According to PBEsol, AlZr2C MAX phase (P6_3/mmc, No. 194) has a density ρ of 5.41 g/cc, an energy relative to the most stable decomposition products of 22 meV atom⁻¹ and a total density of states (TDOS) at EF of 0.31 per eV per atom. When it is measured, the density is 5.3 g/cm³ (theoretical density from lattice parameters). According to PBEsol, Ag6Pt4F (P2/m, No. 10) has a density ρ of 13.76 g/cc and a total density of states (TDOS) at EF of 0.37 per eV per atom. According to r²SCAN, MoIn18N20 (Pmn2_1, No. 31) has a density ρ of 6.60 g/cc, an energy relative to the most stable decomposition products of 36 meV atom⁻¹ and a cohesive energy per atom of 3.80 eV atom⁻¹. According to r²SCAN, CaNbO3 (P-1) has a density ρ of 4.61 g/cc, an energy relative to the most stable decomposition products of 98 meV atom⁻¹ and a cohesive energy per atom of 6.43 eV atom⁻¹. According to r2SCAN+U, Fe4B6O13 (I-42m, No. 121) has a density ρ of 3.85 g/cc and an energy relative to the most stable decomposition products of -18 meV atom⁻¹. At the LDA level, Be3Cu28Ge5 (P31m, No. 157) shows a density ρ of 8.96 g/cc and a total density of states (TDOS) at EF of 0.27 per eV per atom. According to r²SCAN, Ga5Cd5Zr16N8 (R3m, No. 160) has a density ρ of 7.16 g/cc, an energy relative to the most stable decomposition products of 73 meV atom⁻¹, a cohesive energy per atom of 5.49 eV atom⁻¹ and a total density of states (TDOS) at EF of 0.36 per eV per atom. According to r2SCAN+rVV10, AlIn2K2CsSe6 (C2, No. 5) has a density ρ of 4.21 g/cc, an energy relative to the most stable decomposition products of 27 meV atom⁻¹ and a cohesive energy per atom of 3.50 eV atom⁻¹.